Computed values

formula  space group  case  method  result
TiMo8  I4/mmm, #139  -  r2SCAN  D_calc 9.62 g cm⁻³; E_coh per atom 5.61 eV atom⁻¹; total density of states (TDOS) at E_F 0.486 per eV per atom
MgZnAsI  P-3m1, #164  temperature: 300  Boltzmann equation in r²SCAN+rVV10  mean κ_lat at room temperature obtained by solving the phonon Boltzmann equation with r2SCAN force constants 2.05 W m-1 K-1; κ_lat along the lowest-conductivity axis (T = 300 K, BTE, r²SCAN) 0.66 W m-1 K-1; highest-to-lowest directional ratio of lattice thermal conductivity κ_l at room temperature obtained by solving the BTE with r2SCAN force constants 4.12; mean phonon Γ/ω at room temperature (r2SCAN BTE) 4.36 %; wave-like tunneling fraction of the lattice thermal conductivity at room temperature from the Boltzmann transport equation with r2SCAN 9.47 %
FeGe2  I4/mcm  -  r2SCAN  mean atomic volume 14 Å³ per atom
ZnSb2 (110)  Pna21, #33  -  r2SCAN  surface energy γ 0.4 J m⁻²
Mg8Ni3Mn2O13  P-1, #2  temperature: 300  Boltzmann equation in PET-OMat, on a structure that the potential relaxed and DFT didn't  average phonon thermal conductivity at room temperature from Boltzmann transport with an ML potential 10.43 W m-1 K-1; lattice thermal conductivity along the most conductive direction at room temperature from the Boltzmann transport equation with a machine-learned potential 11.27 W m-1 K-1; LTC in the most thermally resistive direction at room temperature from the phonon Boltzmann equation with MLIP force constants 9.78 W m-1 K-1; ratio of maximum to minimum directional lattice thermal conductivity at room temperature from the Boltzmann transport equation with a machine learning interatomic potential 1.15; average lattice thermal conductivity without isotope scattering at room temperature from the Boltzmann transport equation with a machine-learned interatomic potential 10.61 W m-1 K-1; mean ratio of phonon linewidth to phonon frequency at room temperature from the Boltzmann equation with MLIP force constants 1.40 %
Mo5Si2N4Te6S2  P3  (0001) surface  r2SCAN  surface energy γ 0.0 J m⁻²
CuS2  Pnnm  (201) surface  r²SCAN+rVV10  electron work function 5.3 eV
Fe3NiP10S2  P-1  -  PBEsol  net magnetization 0.0 μB per atom
Hg4Sb2ONF12  F-43m, #216  -  r²SCAN+rVV10  mean atomic volume 14 Å³ per atom
LuSe2S  Cmcm, #63  -  r²SCAN+rVV10  incompressibility 62 GPa
Mg4HgCd3Zn4As8  C2/c  -  HSE06  theoretical smallest direct band-gap energy E_g,dir 0.83 eV
NiMn3N4  I4/mmm, #139  -  r2SCAN  maximum local magnetic moment 3.25 μB; magnetic polarization J 0.00 T; abs((N_↑ − N_↓)/(N_↑ + N_↓)) at E_F 0.00 %; lowest energy among non-FM spin configurations, referenced to FM -102.1 meV per magnetic atom
BeGa2O4  R-3, #148  -  HSE06  theoretical band gap E_g 5.0 eV
PbBi4Mg2Ti3O15  R3c  -  HSE06  E_f -2.1 eV atom⁻¹
Ca4GeSi3N8  P-4, #81  -  r2SCAN  net magnetization 0.0 μB per atom
CuMg(SO4)2  P21/c, #14  -  r²SCAN+U  incompressibility 68 GPa